First-principles data

Formula; Case; Theory; Remark; Result
methylated amorphous SiO2 (a model of SiOCH), with 2.8 Si-CH3 and 1.4 OH per nm²; "bis(cyclopentadienyl)ruthenium adsorbed on a full inhibitor layer of butylphosphonic acid (bound by BuPO3H2 + OH* → PC4H10O3* + H2O; 0.7 per nm²), 1.45 nm² cell, gas at 10 Pa"; transition-state theory on HSE06-D3(BJ)//r²SCAN+rVV10; "not checked against measurements; one patch of a glass that a learned potential made; the slab may have a lower form; with estimated vibrations"; lg θeq for molecular adsorption at 250 °C, with no reactions considered -5.0
amorphous Ta2O5 surface with an OH density of 4.7 nm⁻²; "tetrakis(dimethylamido)hafnium adsorbed on a full inhibitor layer of acetic acid (bound by AcOH + OH* → C2H3O2* + H2O; 3.9 per nm²), 1.27 nm² cell, gas at 10 Pa"; transition-state theory on optB88-vdW//r²SCAN+rVV10; "not checked against measurements; one patch of a glass that a learned potential made; the slab has a lower form; with estimated vibrations"; lg θeq for molecular adsorption at 250 °C, with no reactions considered -8.7
pristine Ru(0001); "bis(ethylcyclopentadienyl)ruthenium adsorbed on a full inhibitor layer of benzenethiol (bound by PhSH → C6H5* + S* + ½ H2; 1.9 per nm²), less one molecule per cell,, 1.57 nm² cell, gas at 10 Pa"; transition-state theory on r²SCAN+rVV10; "not checked against measurements; the inhibitors move aside, over an unknown barrier; with estimated vibrations"; lg θeq for molecular adsorption at 250 °C, with no reactions considered 0.0
amorphous HfO2 surface with an OH density of 6.7 nm⁻²; "bis(ethylcyclopentadienyl)ruthenium adsorbed on a full inhibitor layer of acetylacetone (enol) (bound by Hacac + OH* → C5H7O2* + H2O; 3.3 per nm²), 1.19 nm² cell, gas at 10 Pa"; transition-state theory on ωB97M-V//r²SCAN+rVV10; "not checked against measurements; crowded by its periodic images; one patch of a glass that a learned potential made; with estimated vibrations"; lg θeq for molecular adsorption at 250 °C, with no reactions considered -6.1
pristine W(110); diethyl sulfide adsorbed, 1.13 nm² cell, gas at 10 Pa; transition-state theory on r²SCAN+rVV10; -; lg θeq for molecular adsorption at 250 °C, with no reactions considered 0.0
β-Si3N4(0001) with 6.0 OH/nm² and 6.0 NH/nm²; acetic acid adsorbed, 1.50 nm² cell, gas at 10 Pa; transition-state theory on r²SCAN+rVV10; "not checked against measurements; the slab has a lower form"; lg θeq for molecular adsorption at 250 °C, with no reactions considered -5.2
amorphous Al2O3 surface with an OH density of 7.2 nm⁻²; "MoCl5 adsorbed on a full inhibitor layer of bis(dimethylamino)dimethylsilane (bound by SiMe2(NMe2)2 + H* → SiC4H12N* + C2H7N; 1.8 per nm²), 1.11 nm² cell, gas at 10 Pa"; transition-state theory on r²SCAN+rVV10; "not checked against measurements; it binds more strongly between the inhibitors; one patch of a glass that a learned potential made; the slab has a lower form; with estimated vibrations"; lg θeq for molecular adsorption at 400 °C, with no reactions considered -8.5
clean TiN(100) surface; "MoO2Cl2 adsorbed on a full inhibitor layer of aniline (bound by aniline → C6H6N* + ½ H2; 4.5 per nm²), less one molecule per cell,, 1.78 nm² cell, gas at 10 Pa"; transition-state theory on r²SCAN+rVV10; "not checked against measurements; with estimated vibrations"; lg θeq for molecular adsorption at 400 °C, with no reactions considered 0.0
pristine Mo(110); "bis(ethylcyclopentadienyl)ruthenium adsorbed on a full inhibitor layer of butanal (bound by butanal → C4H7O* + ½ H2; 5.9 per nm²), 1.54 nm² cell, gas at 10 Pa"; transition-state theory on rev-vdW-DF2//r²SCAN+rVV10; "not checked against measurements; with estimated vibrations"; lg θeq for molecular adsorption at 250 °C, with no reactions considered -10.0
hydroxylated monoclinic ZrO2(-111), with 4.5 bridging OH per nm²; "H2 adsorbed on a full inhibitor layer of (dimethylamino)trimethylsilane (bound by SiMe3(NMe2) + H* → SiC3H9* + C2H7N; 3.0 per nm²), 1.33 nm² cell, gas at 10 Pa"; transition-state theory on HSE06-D3(BJ)//r²SCAN+rVV10; r2SCAN+rVV10 missed its lab check on layers' densities and losses; lg θeq for molecular adsorption at 250 °C, with no reactions considered -6.0
pristine Pt(111); "tetrakis(dimethylamido)hafnium adsorbed on a full inhibitor layer of bis(dimethylamino)dimethylsilane (bound by SiMe2(NMe2)2 → SiC6H17N2* + ½ H2; 1.2 per nm²), less one molecule per cell,, 1.67 nm² cell, gas at 10 Pa"; transition-state theory on r²SCAN+rVV10; "not checked against measurements; with estimated vibrations"; lg θeq for molecular adsorption at 250 °C, with no reactions considered 0.0
pristine Cu(111); "RuO4 adsorbed on a full inhibitor layer of aniline (bound by aniline → C6H6N* + ½ H2; 5.4 per nm²), less one molecule per cell,, 1.48 nm² cell, gas at 10 Pa"; transition-state theory on rev-vdW-DF2//r²SCAN+rVV10; "not checked against measurements; it binds more strongly between the inhibitors; the adsorbed precursor is ionized, so this holds only at about one per cell; with estimated vibrations"; lg θeq for molecular adsorption at 250 °C, with no reactions considered -7.1